Calculated properties

At the a collision-limit estimate on PBE0-D3(BJ) level, the gas-phase reaction In(guan) → In + guan (guan: N,N'-diisopropyl-2-dimethylamidoguanidinato) (remark: not checked against measurements; spin-orbit coupling is treated only roughly) shows an upper limit of log10 k∞ (k∞ in s⁻¹) at 200 °C of -16.9, an upper limit of log10 k∞ (k∞ in s⁻¹) at 300 °C of -11.0 and an upper limit of log10 k∞ (k∞ in s⁻¹) at 400 °C of -6.8.